Calculated properties

[r2SCAN+rVV10] tetragonal magnesium zinc selenide (MgZnSe2) in #115, chromium at the zinc position (Cr_{Zn}), ordered phase of the alloy: distance from the Cr atom to its nearest neighbour, Se (charge +1) = 2.44 Å, displacement of the Cr atom from the lattice site (charge +1) = 0.14 Å, distance from the Cr atom to its nearest neighbour, Se (charge 0) = 2.51 Å, displacement of the Cr atom from the lattice site (charge 0) = 0.03 Å, distance from the Cr atom to its nearest neighbour, Se (charge -1) = 2.57 Å, displacement of the Cr atom from the lattice site (charge -1) = 0.03 Å